DFT results

At the DFT (PBEsol) level, a (100) slab of Co2InSb in C2/m (t_film = 18.1 Å) shows a work function of 4.38 eV.
At the DFT (PBEsol) level, the O_{N} defect in a sheet of BN (1/16 substitution) shows a work function of 1.44 eV.
According to DFT (PBE), the (11-20) surface of MoP in P-6m2 (8.1 Å film) has a work function of 4.55 eV.
At the DFT (PBE) level, a slab cut parallel to the (0001) plane of Ag (roughly 14 Å in thickness, outermost Ag sites occupied by In) shows a work function of 3.78 eV.
According to r²SCAN+D3(BJ), a two-dimensional (2D) nanosheet of W2MoReS8 in Pm (layer count 1) has a work function of 4.13 eV.
According to DFT-LDA, a (110) slab of MoNi4 in I4/m (t_film = 12.2 Å) has a work function of 4.57 eV.
At the DFT (PBEsol) level, a (11-20) slab of AlCu in P-6m2 (t_film = 11.0 Å) shows a work function of 4.07 eV.
According to r2SCAN meta-GGA, a (100) slab of RuIr5 in C2/m (t_film = 4.4 Å) has a work function of 5.40 eV.
At the DFT (PBE) level, a (111) slab of W (t_film = 10.9 Å) shows a work function of 4.17 eV. When it is measured, the work function is 4.6 eV ((111) face, clean substrate before CO adsorption).
According to DFT (PBE), a (001) slab of Pd2Ni3 in C2/m (t_film = 5.5 Å) has a work function of 4.74 eV.
At the DFT (PBEsol) level, a (110) slab of TiTaGe2Si2 in F222 (t_film = 6.3 Å) shows a work function of 4.65 eV.
At the PBE+D4 level, a two-dimensional (2D) nanosheet of AgF2 in P21/c (2 ML) shows a work function of 7.15 eV.
At the rev-vdW-DF2 level, a two-dimensional (2D) nanosheet of CrTaTe4 in Pmn21 (2 ML) shows a work function of 4.90 eV.
According to DFT (PBE), a (10-10) slab of Zr2TiN3 in P-3m1 (t_film = 10.9 Å) has a work function of 3.64 eV.
According to DFT (PBEsol), a (11-20) slab of RuIrSi4 in R-3m (t_film = 7.7 Å) has a work function of 4.89 eV.
According to DFT (PBE), the (010) surface of Ta2VC3 in Immm (8.7 Å film) has a work function of 3.89 eV.